Calculated properties

HSE06 predicts that C₆H₁₆N₂O₁₀Te₂V₂ (space group P1̄, no. 2) has a computed bandgap energy of 4.24 eV.

r2SCAN+rVV10 gives Ba₂LaAl₂P₄ (space group C2/m, no. 12) a free-carrier plasma energy without interband screening of 2.35 eV, a lowest principal unscreened plasma frequency of 1.36 eV, a lowest plasmon energy ħω_pl of 12.50 eV, an αs (opaque sample) of 69 %, a fraction of daylight transmitted by a 10-nm-thick film of 56 % and a bandwidth of hyperbolic dispersion of 0.00 eV.

r2SCAN gives AgCuPuS₃ (space group P1̄, no. 2) a minimum Cu–S interatomic distance of 2.32 Å, a minimum Ag–S interatomic distance of 2.50 Å and a minimum Pu–S interatomic distance of 2.63 Å.

r2SCAN predicts that RbO₃ (rubidium ozonide) (space group P2₁/c, no. 14) has a shortest O–O distance of 1.34 Å and a minimum Rb–O interatomic distance of 2.94 Å.

r2SCAN gives CaAu₆Zn₆ (space group Immm, no. 71) an ε2 at 3 eV excluding the intraband (Drude) term of 6.4 and an ε2 at 5 eV excluding the intraband (Drude) term of 5.3.

r2SCAN gives ordered Rb₀.₂₅Li₀.₇₅CdF₃ (space group Im3̄, no. 204) an average volume per atom of 13.5 Å3/atom.

r2SCAN+rVV10 gives Cs₂RbAlSb₂ (space group Ibam, no. 72) a me*[100] of 0.16 m_0, a b-axis electron effective mass of 0.24 m_0 and an electron effective mass along [001] of 0.25 m_0.

r2SCAN gives SrInSn (space group P6̄m2, no. 187) a minimum In–Sn interatomic distance of 2.79 Å and a minimum Sr–In interatomic distance of 3.67 Å.

r2SCAN gives ordered Sn₀.₇₅Ge₀.₂₅ (space group P4̄m2, no. 115) an average Bader charge of Sn of 0.11 e and an average Bader charge of Ge of -0.32 e.

r2SCAN+rVV10 gives Rb2CuIrCl6 (space group P-3m1) an average volume per atom of 24.4 Å3/atom.

r2SCAN gives TaNiRuIr (space group Pmmm, no. 47) a free-carrier plasma energy without interband screening of 5.24 eV, a lowest principal unscreened plasma frequency of 4.41 eV, a lowest plasmon energy ħω_pl of 14.66 eV, an αs (opaque sample) of 39 %, a fraction of daylight transmitted by a 10-nm-thick film of 10 % and a bandwidth of hyperbolic dispersion of 0.00 eV.

r2SCAN gives BaPdZn₁₁ (space group C2/m, no. 12) an ε2 at 0.5 eV excluding the intraband (Drude) term of 114, an ε2 at 0.75 eV excluding the intraband (Drude) term of 63, an ε2 at 1 eV excluding the intraband (Drude) term of 45, an ε2 at 1.25 eV excluding the intraband (Drude) term of 38, an ε2 at 1.5 eV excluding the intraband (Drude) term of 31 and an ε2 at 2 eV excluding the intraband (Drude) term of 25.